Task: estimate the r2SCAN meta-GGA result for Mn3Fe4Pd (P4mm).
Answer: bulk elastic modulus 116 GPa